Simulation summary

At the DFT (PBEsol) level, the (112̄0) facet of LaKSSe [R3m, rhombohedral] (thickness t = 8.6 Å) shows a conduction band minimum below the vacuum level of 2.11 eV.

According to r2SCAN meta-GGA, the (010) facet of Bi₂BaO₆ [Fddd, orthorhombic] (thickness t = 8.1 Å) has a conduction band minimum below the vacuum level of 4.95 eV.

According to r2SCAN+rVV10, a two-dimensional structure of TeSe₂ [C2/m, monoclinic] (number of layers: 2) has a conduction band minimum below the vacuum level of 4.05 eV.

According to sX-LDA, a two-dimensional structure of PtS₂ [Pbca, orthorhombic] (1-layer-thick film) has a conduction band minimum below the vacuum level of 3.76 eV.